1. Sr8Ag (I4/mmm): MACE-MPA-0 (machine-learned potential) (remark: without LO-TO splitting) highest optical phonon frequency at Γ 100 cm⁻¹
2. tetragonal AlCo2Ta2 (P4/mbm), (100) face, 10.2 Å thick film: GGA-PBEsol surface energy γ 2.89 J m-2
3. ZrNbGa (I4/mmm): HSE12s DOS within ~0.2 eV of E_F 0.724 states/eV per atom
4. cubic LaO6OsRb2 (Fm-3m), Sc substituting for La (ScLa), 1 of 4 replaced: r²SCAN cell length a 8.493 Å, average of the 6 shortest interatomic distances from the doping site 2.322 Å, lattice volume change on a per-atom basis -2.602 %